First-principles data

the Σ3 (55-1)/(117)[1-10] asymmetric tilt grain boundary in bcc W | RPBE (remark: not checked against measurements) | W<sub>sep</sub> (work of separation) 5.14 J m⁻²